Cu3Al [Pmmn], free-standing 0.45 nm thick (001) film, with the a axis shorter than b, 4 atomic layers, both faces Al/Cu-terminated and cut 0.77 Å above the next Cu layer, 300 K, current along [010]
functional: PBEsol on rescaled r2SCAN geometries
remark: not checked against measurements
ballistic-limit G/W: 8.26 G₀/nm
ballistic conductance normalised to cross-sectional area: 1.43 ×10¹⁵ S/m²
ballistic conductance per area normalized to the bulk value: 1.49
σ/σ_bulk in the constant relaxation time approximation with τ = τ_bulk: 1.64

gaseous CoF(iPr-amd), name: (N,N'-diisopropylacetamidinato)fluorocobalt
functional: ωB97X-D3(BJ)
net Hirshfeld charge on the Co atom: 0.44 e
net Hirshfeld charge on the F atom: -0.38 e
Hirshfeld charge of the N,N'-diisopropylacetamidinate ligand: -0.06 e
net Hirshfeld spin population at the Co site: 2.69
net Hirshfeld spin population at the F site: 0.10
Hirshfeld spin population on the N,N'-diisopropylacetamidinato ligand: 0.20

wurtzite AlN [P6₃mc, No. 186], C incorporated on the N sublattice adjacent to Zn incorporated on the Al sublattice (C_N–Zn_Al), charge -1, spin 1/2, about C3v symmetry, nucleus: Al with 4 N at 1.86 to 1.90 Å, 4.89 Å from the atom with the most spin, mean of 3 alike
functional: HSE06
remark: the isotropic part lacks core polarization
²⁷Al isotropic hyperfine coupling constant: 4.17 MHz
²⁷Al anisotropic hyperfine constant b (A∥ = a + 2b): 0.80 MHz

TaC [Fm3̄m, No. 225], vacancy-mediated migration of Rh, substitutional on the C site, paired with V_C
functional: optB86b-vdW on r2SCAN geometries
remark: not checked against measurements; activation energies built on it missed their lab check
migration energy for three-dimensional diffusion: 3.03 eV
highest transition-state energy among the impurity hops, referenced to the ground-state impurity–vacancy complex: 2.21 eV

intact O site in the near-interface region of HfO₂ on Si(001), 1.2 Å into the amorphous HfO2 from interface 2, the lower (001) face of Si against HfO2, total charge +1, reaction: H in a bond of the channel → H on the interface's O
functional: HSE06
remark: one path at one site in one model; the reactants have a lower arrangement; not checked against measurements
forward activation energy: 1.13 eV
energy change of the reaction (products minus reactants): -0.77 eV

PtO(CH₂CHCH₂) adsorbed on the Pt (111) facet
functional: rev-vdW-DF2
remark: this method missed its lab check
energy of formation from Pt(s), CH₄(g), H₂O(g) and H₂(g): 4.04 eV

β-Si₃N₄ [P6₃/m, No. 176], Pb incorporated on the Si sublattice (Pb_Si), charge -1, spin 1/2, about Cs symmetry, nucleus: N with 2 Si at 1.66 Å and 1 Pb at 2.13 Å, 2.13 Å from the atom with the most spin
functional: HSE06
remark: this charge is never the stable one
isotropic ¹⁴N hfcc: 36.4 MHz
¹⁴N dipolar HFCC A_dip (A∥ = A_iso + 2A_dip): 5.10 MHz
e²Qq/h (¹⁴N): -2.08 MHz
quadrupole asymmetry parameter: 0.10
net unpaired spin inside the atomic Voronoi polyhedron: 0.096 electrons
site-projected net spin of s character (PAW sphere): 0.013 electrons

H-covered (0001̄) surface of GaN, reaction InCH3(g) + H* → InH(CH3)* (insertion in a surface bond) at a surface N atom, fractional H surface coverage 0.75, slab supercell with 1.05 nm² surface area per side
functional: r2SCAN+rVV10
TS distance between the In and N atoms that become bonded: 3.33 angstrom
TS distance between the In and H atoms that become bonded: 1.81 angstrom
d(N–H) at the TS (bond cleaved): 1.82 angstrom
lower bound on the TS imaginary frequency: 615 1/cm

amorphous Si4O5N2, reaction Si-N + HCl → Si-Cl + H-N of one molecule with one Si-N bond, at one 1.75 Å bond picked for a low transition state, with the attacked Si bonded to 2 O and 2 N, and the leaving N to 3 Si at angles of 115° and 129° to the bond
functional: rev-vdW-DF2 on r2SCAN+rVV10 geometries
remark: not checked against measurements; a learned potential made the glass
reactant complex energy with respect to the isolated molecule and the empty glass: -0.44 eV

copper (111) (clean starting surface, added hydrogen coverage 9.1 nm⁻²), recoil ejection of CuH from the surface, 5.359 eV outward recoil normal to the surface applied to all of CuH including shared ligands, one trajectory, 9 Cu-Cu, 1 Cu-H, 2 H-Cu bonds to the surface, Cu 0.93 Å below the highest atom, A = 0.66 nm², T = 0 K, fragment tracked as kicked atoms plus retained ligands, lost pieces excluded
functional: r2SCAN molecular dynamics
fragment rise at 136.15 fs: 3.51 angstrom
fragment rise at 188.49 fs: 4.00 angstrom

boron and yttrium co-doped AlN, hexagonal BN-like polymorph with planarity enforced, 4.17% and 4.17% of cation sites respectively, stress-free, Al₄₄B₂Y₂N₄₈ SQS supercell, one configuration
functional: r2SCAN+rVV10
remark: not checked against measurements
unit-cell parameter a: 3.281 angstrom
unit-cell parameter c: 4.249 angstrom

amorphous InGaZnO₄ (a-InGaZnO₄), Ga atom (bonded to 4 O; 3.91 Å from the defect) at interstitial H (charge +1; as a hydroxyl; nearest metals Ga at 2.5 Å, Ga at 2.5 Å, In at 2.8 Å, In at 2.8 Å and Ga at 3.2 Å)
functional: HSE06 on r2SCAN geometries
remark: such values missed their lab check; a learned potential made the glass; includes a lasting rearrangement of the glass
nuclear quadrupole coupling constant C_Q of ⁷¹Ga: 13.8 MHz